Calculated properties

film of TaB(010) (Cmcm) on SrTe(100) (Fm-3m)
functional: r2SCAN+rVV10 with HSE06 band edges
remark: this method failed a lab check: a barrier's change between two metals on one substrate
electron barrier: 0.179 eV
hole barrier: 2.02 eV

Mg3Sb2(0001) (P-3m1)/MoTe2(0001) (P63/mmc) heterojunction
functional: r2SCAN+rVV10 with HSE06 band edges
valence offset (film less substrate): 0.873 eV
conduction offset (film less substrate): 0.182 eV

ZrO2(001) (P42/nmc)/MgGeO3(110) (C2/c) heterojunction
functional: r2SCAN+rVV10 with HSE06 band edges
valence offset (film less substrate): -0.562 eV
conduction offset (film less substrate): 0.545 eV

LaInO3(010) (orthorhombic perovskite type)/Pt(111) interface
functional: r2SCAN+rVV10
spacing: 2.01 Å

Ho2O2Se(01-11) (P-3m1)/Ga4GeO8(001) (C2/m) heterojunction
functional: r2SCAN+rVV10 with HSE06 band edges
remark: 4f levels left out
valence offset (film less substrate): 3.28 eV
conduction offset (film less substrate): 2.00 eV

Zn0.375Cd0.625Se/Cd0.4375Mg0.5625S0.4375Se0.125Te0.4375 on GaSb(001)
functional: HSE06 with spin–orbit coupling
electron barrier from the first layer into the second: 0.641 eV
hole barrier from the first layer into the second: 0.0183 eV
theoretical first layer's gap: 1.49 eV
theoretical second layer's gap: 2.15 eV

Ni2Si(001) (Pnma)/Mn5Ge3(10-10) (P63/mcm)
functional: r2SCAN+rVV10
work of separation: 2.92 J/m²
shortest distance across: 2.33 Å
contact potential: 0.0147 eV

CaFeAl4 (Pmma)
functional: DFT (r2SCAN)
bulk modulus: 73 GPa

BaZrO3(110) (Pm-3m)/SrBiO3(010) (P21/c) heterojunction
functional: r2SCAN+rVV10 with HSE06 band edges
valence offset (film less substrate): -1.63 eV
conduction offset (film less substrate): 1.96 eV

P63/mmc Ta2AlC(0001) on I-4 ZnGa2Se4(100), fit 2
functional: r2SCAN+rVV10
remark: this method failed a lab check: work of separation
work of separation: 2.21 J/m²

1L-SnS/1L-GaS
functional: r2SCAN+rVV10 with HSE06 band edges
electron barrier from the lower sheet into the upper: 0.566 eV

Mg2B (P-3m1)
functional: DFT (r2SCAN)
density: 2.08 g/cm³
energy above competing phases: 22 meV/atom
cohesive energy: 3.27 eV/atom
states at Fermi level: 0.26 per eV per atom